DFT results

Formula  Case  Method  Remark  Bader charge of O (ground state) [e]  Bader charge of O (with the core hole, counting its charge) [e]  Adsorbate's gain of Bader electrons with the core hole (which overstates the charge transfer)
(0001) face of ruthenium with 25% of its hcp hollows filled by oxygen in a 2×2 superstructure  O atom (in C13H17HfO; bonded to C and Hf) of reacted Hf(MeCp)2Me(OMe) (split into C13H17HfO (on O) and CH3 (on Ru)), coverage = 0.57/nm2  r2SCAN on r2SCAN+rVV10 geometries  other products may be lower  -1.22  -0.73  0.40